MoSeTe in P-6m2, W_Mo defect (next to 6 Se), site fraction 1/8 / rev-vdW-DF2 / lattice constant a 3.416 Å / length of lattice vector c 13.57 Å / mean dopant-site bond length (CN = 6) 2.564 Å / volume change per atom 0.123 %
hexagonal-diamond Ge, Si_Ge defect, site fraction 1/36 / PBEsol / lattice constant a 4.002 Å / length of lattice vector c 6.602 Å / mean dopant-site bond length (CN = 4) 2.420 Å / volume change per atom -0.391 %
Ga2CO in P3m1 / PBEsol / lattice constant a 3.301 Å / length of lattice vector c 5.224 Å
Al4ZnMgO8 in Cm / PBE / lattice constant a 17.11 Å / b lattice parameter 3.094 Å / length of lattice vector c 5.344 Å
Nb2LiNaO6 in R3, N_O defect (3-fold site), doped with 16.7% nitrogen / PBEsol / lattice constant a 5.412 Å / length of lattice vector c 13.81 Å / mean dopant-site bond length (CN = 3) 2.189 Å / volume change per atom 3.458 %
CaFe2PAs in I4mm / LDA / lattice constant a 3.827 Å / length of lattice vector c 9.858 Å / calculated density 5.925 g/cc / mean nearest-neighbour distance 2.353 Å / minimum distance between any two atoms 2.159 Å
ZrHfC2 in P4/mmm / PBE / lattice constant a 3.309 Å / length of lattice vector c 4.678 Å / calculated density 9.525 g/cc / mean nearest-neighbour distance 2.339 Å / minimum distance between any two atoms 2.339 Å
B2 AlIr, Ga_Al defect, site fraction 1/16 / PBEsol / lattice constant a 2.993 Å / mean dopant-site bond length (CN = 8) 2.598 Å / volume change per atom 0.193 %
ZnCuO2 in P3m1, F_O defect (site 3 of 6), site fraction 1/18 / r2SCAN / lattice constant a 3.206 Å / length of lattice vector c 15.80 Å / mean dopant-site bond length (CN = 4) 2.211 Å / volume change per atom 1.768 %
Al2CoRh in P4/mmm, Ni_Rh defect, site fraction 1/8 / PBE / lattice constant a 4.134 Å / length of lattice vector c 2.943 Å / mean dopant-site bond length (CN = 8) 2.507 Å / volume change per atom -0.644 %
ZrNbCN in P4/mmm, P substituting for C, under +3.6% of biaxial strain in the (001) plane (on the ordered crystal's own axes), 1 in 8 / PBEsol / lattice constant a 3.290 Å / length of lattice vector c 4.543 Å / mean dopant-site bond length (CN = 6) 2.491 Å / volume change per atom 1.615 %
Si5GeN8 in Cc / r2SCAN / lattice constant a 7.805 Å / b lattice parameter 13.56 Å / length of lattice vector c 5.674 Å / lattice angle β of the conventional cell 90.60 °
MoWNb in P3m1 / r2SCAN / lattice constant a 4.522 Å / length of lattice vector c 2.776 Å
fcc Pd / r2SCAN / lattice constant a 3.911 Å; vs observed: a = 3.87 Å (fcc)
Ni3Pt2Fe3 in P-4m2 / PBE / lattice constant a 3.695 Å / length of lattice vector c 7.396 Å
B1 ZrC / PBE / lattice constant a 4.709 Å / calculated density 6.565 g/cc / mean nearest-neighbour distance 2.355 Å / minimum distance between any two atoms 2.355 Å; vs observed: a = 4.698 Å (face-centred cubic), density 6.56 g/cm³ (cubic, theoretical)